Simulation summary

the ScPd/silicon (001) interface was studied in r2SCAN with HSE06 band edges (remark: this method failed its lab check), where its n-type Schottky barrier equals 0.19 eV and its p-type Schottky barrier equals 0.93 eV.

TiP$_2$S$_6$ (100) (Fdd2) with a vanadium monoboride (001) (Cmcm) overlayer was studied in r2SCAN+rVV10 (remark: this method failed a lab check: work of separation), where its W$_{sep}$ equals 2.15 J m-2.

Y2Au on diamond(110) was studied in r2SCAN with HSE06 band edges (remark: this method failed its lab check), where its n-type Schottky barrier equals 4.11 eV and its p-type Schottky barrier equals 1.19 eV.

Within r2SCAN+rVV10 with HSE06 band edges, a rubidium chloride (100) (Fm$\bar{3}$m)/RbO (011) (Immm) stack is found to have a VBO (RbCl relative to RbO) of -3.76 eV and a CBO (RbCl relative to RbO) of -0.96 eV.